Formula & Symmetry & System & Method & Remark & Result \\
\hline
GaAlNP & P3m1, trigonal & point defect Pb$_\text{Ga}$ (next to 4 N), x_Pb = 25% & DFT-PBEsol & - & unit cell dimension a 3.497 Å; c 12.31 Å; avg. dopant–NN distance (4 neighbors) 2.474 Å; ΔV/V (per-atom volumes) 7.209 % \\
ScRuGe & P$\bar{6}$2m, hexagonal & - & PET-OMAD-S (machine-learned potential) & - & volume per atom 16 Å3/atom \\
Ba$_{3}$SrMn$_{4}$O$_{12}$ & P$\bar{3}$m1, trigonal & - & DFT-PBE & not the ground state & harmonic mean of the directional hole effective masses 2.373 m_e; largest atomic spin magnetic moment 2.696 Bohr magnetons \\
Ru(11$\bar{2}$0) slab & - & slab thickness = 5.4 Å & DFT-PBE & - & surface energy 3.3 J/m² \\
In$_{3}$GaPAs$_{3}$ & R3m, rhombohedral & point defect In$_\text{P}$ (q = 0), 32-atom supercell, referenced to the pure elements & PET-OMat-S (machine-learned potential) & - & formation energy 1.5 eV \\
YIn$_{3}$ & - & (111)-oriented film, ~10 Å thick & r2SCAN+rVV10 & - & E$_{vac}$ − E$_{F}$ 4.1 eV \\
HfPdSi & - & (001) film, about 11 Å thick, with Ta for the outermost Si & DFT (LDA) & - & E$_{vac}$ − E$_{F}$ 3.5 eV \\
Pt$_{2}$Ni$_{3}$(100) slab & C2/m, monoclinic & slab thickness = 3.7 Å & PET-OMat-S (machine-learned potential) & - & surface energy 2.1 J/m² \\
CrSi$_{2}$ & I4/mmm, tetragonal & point defect Re$_\text{Cr}$, substitution level 1/9 & vdW-DF & doubtful: it includes the strain energy of another functional's geometry & substitution energy 0.1 eV \\
Ga2AlSbAs2 & Cm & - & DFT-r2SCAN & doubtful: it includes the strain energy of another functional's geometry & formation energy per atom -0.4 eV per atom \\
In$_{2}$Si$_{2}$O$_{7}$ & C2/m, monoclinic & point defect N$_\text{O}$ (site 2 of 3), x_N = 7.14% & HSE06@PBE & - & calculated energy gap between occupied and unoccupied states 2.318 eV; total spin moment m$_{s}$ of the cell 1 Bohr magnetons; largest atomic spin magnetic moment 0.263 Bohr magnetons \\
LaLuO$_{3}$ & P3m1, trigonal & - & DFT-PBE & without LO-TO splitting & maximum zone-center phonon frequency (no LO-TO splitting) 512 cm⁻¹ \\